V10CoNi (space group C2/m); DFT-HSE06; energy of formation: -0.03 eV/atom
ordered NaCaAs0.75P0.25 (space group P-43m); DFT-r2SCAN; energy of formation: -1.04 eV/atom
ScHfZnIn (space group P4mm); r2SCAN+rVV10; energy of formation: -0.35 eV/atom
CaZnIn (space group C2/m); DFT-HSE06; energy of formation: -0.40 eV/atom
Rb2CdZrO4 (space group I-4); DFT (LDA); energy of formation: -2.24 eV/atom
chalcopyrite CdSiSb2; PET-OMAD-S (machine-learned potential); energy of formation: 0.08 eV/atom
HfPt2Au (space group I4/mmm); DFT-PBEsol; energy of formation: -0.89 eV/atom
ordered Al0.25In0.75P (space group Pm-3m); DFT-PBEsol; energy of formation: -0.07 eV/atom
B2PN (space group I-42d); DFT-r2SCAN; energy of formation: -0.49 eV/atom
ordered CdI0.5Cl2.5 (space group C2); DFT-PBEsol; energy of formation: -0.87 eV/atom
Mg6Al2N (space group Fm-3m); MS0; energy of formation: -0.18 eV/atom
NiAu5 (space group Cmmm); DFT-HSE06; energy of formation: 0.08 eV/atom
LaIrGe (space group I41md); revTPSS (remark: doubtful: it includes the strain energy of another functional's geometry); energy of formation: -0.81 eV/atom
RhSn2 (space group Fm-3m); MS-B86bl; energy of formation: -0.48 eV/atom
Cs2GaF5 (space group P4/mmm); DFT-r2SCAN; energy of formation: -3.06 eV/atom
AgGaSTe (space group I212121); MACE-MPA-0 (machine-learned potential); energy of formation: -0.37 eV/atom